methyl-functionalized amorphous SiO₂ (model of SiOCH) with 2.8 Si-CH₃/nm² and 1.4 OH/nm², butanoic acid adsorbed, cell footprint 1.45 nm²
functional: optB88-vdW//r2SCAN+rVV10
remark: not checked against measurements; one patch of a glass that a learned potential made; the slab may have a lower form
E_ads of the molecule (negative = bound): -1.12 eV

clean Ru(0001), tetrakis(tert-butoxo)hafnium adsorbed on a full inhibitor layer of acetylacetone (enol) (bound by Hacac → C5H7O2* + ½ H2; 2.5 per nm²), less one molecule per cell,, cell footprint 1.57 nm²
functional: r2SCAN+rVV10
remark: not checked against measurements
E_ads of the molecule (negative = bound): -1.29 eV

clean Mo(110), tricarbonyl(cycloheptatriene)molybdenum adsorbed on a full inhibitor layer of butylphosphonic acid (bound by BuPO3H2 → PC4H10O3* + ½ H2; 5.9 per nm²), less one molecule per cell,, cell footprint 1.54 nm²
functional: r2SCAN+rVV10
remark: not checked against measurements; the reference layer relaxed to a lower form
E_ads of the molecule (negative = bound): -0.58 eV

amorphous HfO₂ with 6.7 OH/nm², MoCl5 adsorbed on a full inhibitor layer of bis(dimethylamino)dimethylsilane (bound by SiMe2(NMe2)2 + H* → SiC4H12N* + C2H7N; 1.7 per nm²), cell footprint 1.19 nm²
functional: rev-vdW-DF2//r2SCAN+rVV10
remark: not checked against measurements; one patch of a glass that a learned potential made
E_ads of the molecule (negative = bound): -0.58 eV

Si(100)-2×1:H, with a single H on every dimer atom, Si2Cl6 adsorbed, cell footprint 1.18 nm²
functional: HSE06-D3(BJ)//r2SCAN+rVV10
remark: not checked against measurements
E_ads of the molecule (negative = bound): -0.70 eV

amorphous Si3N4 with 4.3 NH2 and 4.3 NH per nm², tricarbonyl(trimethylenemethane)ruthenium adsorbed on a full inhibitor layer of butyltrihydroxysilane (bound by Si(nBu)(OH)3 + NH2* → SiC4H11O3* + NH3; 3.4 per nm²), less one molecule per cell,, 1.16 nm² cell
functional: rev-vdW-DF2//r2SCAN+rVV10
remark: not checked against measurements; one patch of a glass that a learned potential made; the reference layer relaxed to a lower form; the slab has a lower form
E_ads of the molecule (negative = bound): -0.64 eV

O-terminated TiN(111) with 1 ML O on the sites of the next N layer and H on 1/3 of the O atoms, tetrakis(dimethylamido)zirconium adsorbed, cell footprint 0.93 nm²
functional: optB88-vdW//r2SCAN+rVV10
remark: not checked against measurements; a lower, reacted state exists
E_ads of the molecule (negative = bound): -0.78 eV

clean W(110), tetrakis(ethylmethylamido)hafnium adsorbed on a full inhibitor layer of acetylacetone (enol) (bound by Hacac → C5H7O2* + ½ H2; 2.7 per nm²), cell footprint 1.48 nm²
functional: optB88-vdW//r2SCAN+rVV10
remark: not checked against measurements
E_ads of the molecule (negative = bound): -1.09 eV

clean Cu(111), bis(cyclopentadienyl)cobalt adsorbed on a full inhibitor layer of acetic acid (bound by AcOH → C2H3O2* + ½ H2; 6.7 per nm²), less one molecule per cell,, cell footprint 1.48 nm²
functional: optB88-vdW//r2SCAN+rVV10
remark: not checked against measurements
E_ads of the molecule (negative = bound): -0.96 eV

amorphous WO3 with 4.1 OH per nm² (a model of tungsten's native oxide), bis(ethylcyclopentadienyl)ruthenium adsorbed on a full inhibitor layer of (dimethylamino)trimethylsilane (bound by SiMe3(NMe2) + H* → SiC3H9* + C2H7N; 2.7 per nm²), 1.46 nm² cell
functional: r2SCAN+rVV10
remark: not checked against measurements; one patch of a glass that a learned potential made
E_ads of the molecule (negative = bound): -0.67 eV

amorphous Ta₂O₅ with 4.7 OH/nm², MoO2Br2 adsorbed, cell footprint 1.27 nm²
functional: r2SCAN+rVV10
remark: not checked against measurements; includes a surface proton's move; one patch of a glass that a learned potential made; the slab has a lower form
E_ads of the molecule (negative = bound): -1.57 eV

amorphous Al₂O₃ with 7.2 OH/nm², 1-hexyne adsorbed, cell footprint 1.11 nm²
functional: r2SCAN+rVV10
remark: not checked against measurements; includes a surface proton's move; one patch of a glass that a learned potential made; the slab has a lower form
E_ads of the molecule (negative = bound): -0.87 eV